compound & case & functional & remark & ΔE relative to the polar Pca2_1 phase [meV per formula unit] \\
\hline
P42/nmc-phase HfO2 whose cation sites are 12.5% Nd and whose O sites are 3.12% vacant, the vacancies compensating the dopant & stress-free, one quasi-random Hf28Nd4O62 cell & PBEsol & the same calculation in r2SCAN+rVV10 missed its lab check; the polar phase is strongly distorted; the tetragonal cell is distorted, and is tetragonal only on average & -10.9 \\
monoclinic P21/c Hf0.5Zr0.5O2 with 6.25% cation-site Sr doping and 3.12% of O sites vacant for charge compensation & stress-free, one quasi-random Hf15Zr15Sr2O62 cell & HSE06 on r2SCAN+rVV10 geometries & not checked against measurements & -39.6 \\
monoclinic Hf0.5Zr0.5O2, space group P21/c, with Ca on 6.25% and Nb on 12.5% of cation sites & stress-free, one quasi-random Hf13Zr13Nb4Ca2O64 cell & PBEsol & not checked against measurements & -69.7 \\
P42/nmc HfO2 containing 6.25 cation% La, 6.25 cation% Gd and compensating vacancies on 3.12% of O sites & stress-free, one quasi-random Hf28La2Gd2O62 cell & PBEsol & the same calculation in r2SCAN+rVV10 missed its lab check; the tetragonal cell is distorted, and is tetragonal only on average & -16.2 \\
antipolar orthorhombic (Pbca) Hf0.5Zr0.5O2 with Lu on 18.8% of the cation sites and compensating vacancies on 4.69% of the O sites & stress-free, one quasi-random Hf13Zr13Lu6O61 cell & HSE06 on r2SCAN+rVV10 geometries & not checked against measurements; the polar phase is strongly distorted; a more distorted form of the stress-free antipolar phase is lower & -11.8 \\
monoclinic (P21/c) ZrO2 with Ga on 6.25% of the cation sites, Sc on 6.25% of the cation sites and compensating vacancies on 3.12% of the O sites & stress-free, one quasi-random Zr28Ga2Sc2O62 cell & PBEsol & not checked against measurements; the polar phase is strongly distorted & -44.8 \\
antipolar Pbca-ZrO2 with 3.12% of the host cations replaced by calcium and 6.25% by tantalum & stress-free, one quasi-random Zr29Ta2CaO64 cell & LDA & not checked against measurements & -13.8 \\
barium-doped ZrO2, antipolar orthorhombic phase (Pbca), 9.38% of cation sites doped, 4.69% of oxygen sites vacant as compensation & stress-free, one quasi-random Zr29Ba3O61 cell & r2SCAN+rVV10 & not checked against measurements; the polar phase is strongly distorted & -5.4 \\
monoclinic P21/c Hf0.5Zr0.5O2 with 9.38% cation-site Cd doping and 4.69% of O sites vacant for charge compensation & stress-free, one quasi-random Zr15Hf14Cd3O61 cell & HSE06 on r2SCAN+rVV10 geometries & not checked against measurements; the polar phase is strongly distorted; a more distorted form of the stress-free polar phase is lower & -50.4 \\
P42/nmc-phase Hf0.5Zr0.5O2 whose cation sites are 18.8% Sm and whose O sites are 4.69% vacant, the vacancies compensating the dopant & stress-free, one quasi-random Hf13Zr13Sm6O61 cell & r2SCAN+rVV10 & this method missed its lab check; the polar phase is strongly distorted; a more distorted form of the stress-free polar phase is lower; the tetragonal cell is distorted, and is tetragonal only on average; nearer to cubic than to tetragonal & -94.0 \\
HfO2, tetragonal, S.G. P42/nmc, cation sites 6.25% Ca and 6.25% Mo & stress-free, one quasi-random Hf28Ca2Mo2O64 cell & r2SCAN+rVV10 & this method missed its lab check; the tetragonal cell is distorted, and is tetragonal only on average & 7.1 \\
tetragonal (P42/nmc) HfO2 with Zr on 75% of the cation sites, with the dopants filling adjacent cation planes in turn, normal to the polar phase's c axis & stress-free, Zr24Hf8O64 cell & r²SCAN & the same calculation in r2SCAN+rVV10 missed its lab check & 43.6 \\